compound & space group & system & method & remark & specific surface energy [J m-2] \\
\hline
Li4CuNBr2 & Immm & (100) surface, 9.1 Å film & TM & doubtful: it includes the strain energy of another functional's geometry & 0.88 \\
Ni4Cu3 & I4/mmm & (100) surface, 3.7 Å film & HSE12s & doubtful: it includes the strain energy of another functional's geometry & 1.04 \\